PET-OMat-S (machine-learned potential) predicts that Nb4V2Mo3 in P-3m1, #164 has a cell volume per atom of 16 Å^3/atom. GGA-PBEsol predicts that LaRuRhSiP in C2, #5 has an electronic density of states near the Fermi level (within about 0.4 eV) of 0.468 states/eV per atom and an energy of mixing ΔE_mix (reference states: LaRu2SiP and LaRh2SiP, both in space group I4mm) of -1.127 meV/atom. r2SCAN meta-GGA predicts that the (11-20) surface of CaYPt4In2 in P-6m2 (11.3 Å film) has a workfunction of 3.9 eV. SevenNet-0 (machine-learned potential) predicts that Rb2MoWCl12 in R-3m, #166 (remark: doubtful: it relaxed to a cell whose proportions differ from the given one's by over 8%) has a highest phonon frequency at q = 0 for the cell used in the calculation of 344.4 cm⁻¹ and an energy of mixing ΔE_mix (reference states: RbWCl6 and RbMoCl6, both in space group R-3m) of -3.568 meV/atom. MACE-MPA-0+D3(BJ) (machine-learned potential) gives AgPb2ClBr4 in C2/m, #12 a wavenumber of the lowest-lying optical phonon at the Brillouin zone centre (negative if imaginary) of 27.12 cm⁻¹. PET-MAD-S 1.6 (machine-learned potential) gives Sc6Cu5Zn in Cmmm (remark: without LO-TO splitting) a highest optical phonon frequency at Γ of 237 cm⁻¹. r2SCAN+D3(BJ)-ATM gives Mg2InN in R-3m, #166 a cell volume per atom of 17 Å^3/atom. TM gives a neutral vacancy on the Sc sublattice (V_{Sc}) in Sc2HfIr9 in P4/mmm, #123 (24-atom cell, from the pure elements) (remark: doubtful: it includes the strain energy of another functional's geometry) a formation energy of 5.3 eV. DFT-LDA gives PtNi3 (10-10) in R-3m, #166 (4.5 Å film) an electronic density of states near the Fermi level (within about 0.2 eV) of 2.063 states/eV per atom, a spin polarization near the Fermi level of -73.57 % and a largest on-site spin moment of 0.829 μB. r2SCAN meta-GGA predicts that Br on the Se site (Br_{Se}) in Nb5Se4 in I4/m, #87 (1 in 12) has an electronic density of states near the Fermi level (within about 0.4 eV) of 0.536 states/eV per atom. r2SCAN+rVV10 gives the (001) surface of Ni4CuSe8 in F-43m (9.9 Å film) a surface energy γ of 0.5 J/m2. PBEsol+D3(BJ) gives Hg substituting for Ga in BaGaAl in P4/nmm (1 in 8) (remark: doubtful: it includes the strain energy of another functional's geometry) a ΔE_sub of 0.2 eV.